First-principles data

Cd1 La1 Nb1 O7 Ti1 (Imma, No. 74) by PBEsol → heat of formation -2.80 eV atom⁻¹
C5 Ti1 W4 (P63/mmc, No. 194) by r2SCAN → heat of formation -0.35 eV atom⁻¹
Bi3 In1 Te6 (R3m, No. 160) by r2SCAN+rVV10 → cell volume per atom 34.2 Å³ per atom
Al1 Cr2 N3 (P-3m1, No. 164) by r2SCAN+rVV10 → bulk modulus K 275 GPa